1. beta-SiB3(010) surface: r2SCAN meta-GGA (remark: may be polar) surface energy 2.1 J/m2
2. Bi4Ba3 in Fdd2, No. 43, temperature: 300, bands: hse06, carriers: holes, doping: 19: AMSET without the carriers' screening of phonons (r2SCAN's bands fitted to HSE06's, with spin-orbit coupling) mobility of holes at 300 K by AMSET 32 cm²/(V s), mobility of holes at 300 K by AMSET along the second-best axis 35 cm²/(V s), share of polar phonons in the pure crystal's scattering of holes at 300 K 88 %, rate at which polar phonons scatter holes in the pure crystal at 300 K 58.1 per ps, mobility with 10¹⁹ holes per cm³ at 300 K by AMSET 27 cm²/(V s), conductivity with 10¹⁹ holes per cm³ at 300 K by AMSET 45 S/cm
3. CuCsGeSe3 in P4cc, No. 103: HSE06 hybrid DFT net magnetic moment 0.0 μB/atom
4. Be2La2SiO7 in C2/c, No. 15: HSE06 hybrid DFT computed band gap 5.9 eV
5. Al6Au2Pt in I4/mcm, No. 140: r2SCAN meta-GGA net magnetic moment 0.0 μB/atom
6. Ga2In2ZnHg3Cs4Te12 in C2/c, No. 15: r2SCAN meta-GGA bulk modulus 21 GPa
7. GdFeNi4 in Cmmm, (221) surface: r2SCAN meta-GGA work function 3.9 eV
8. WRh in P4/mmm: r2SCAN meta-GGA bulk modulus 318 GPa
9. B2O3(010) surface in Aea2, No. 41: r2SCAN meta-GGA surface energy 0.5 J/m2; vs measured: B2O3 (phase not stated): mean surface energy = 0.096 J/m² (solid)
10. Zn4Ga5Al3O16 in R-3m, wavelength: 213, thickness: 1000, diameter: 30, bias: 2, gap: HSE06, bands: hse06: AMSET (on HSE06's bands) mobility of electrons in the photodiode 267.3 cm²/(V s), mobility of holes in the photodiode 21.1 cm²/(V s)
11. Cs2BiSb in P212121: r2SCAN+rVV10 formation energy -0.6 eV/atom
12. AlMnSi in P4/mmm, No. 123, carriers: holes: HSE06 with spin-orbit coupling where it matters, at 300 K density-of-states mass of the holes in HSE06 3.16 mₑ
13. HfTeS in C2/m, No. 12, temperature: 600, bands: hse06: Boltzmann transport with scattering in proportion to the density of states (r2SCAN's bands fitted to HSE06's, with spin-orbit coupling) Seebeck coefficient without doping at 600 K, with scattering in proportion to the density of states 134 μV/K
14. Zr2NbC3 in P63/mmc: DFT (PBEsol) bulk modulus 262 GPa
15. LaCaO2 in I41/amd, No. 141: r2SCAN, for the best-conducting or the mean polarisation energy of the lowest plasmon for the best-conducting or the mean polarisation 2.37 eV
16. Sr2Si5N8 in Pmn21, No. 31: r2SCAN meta-GGA shear modulus 97 GPa, Young's modulus 245 GPa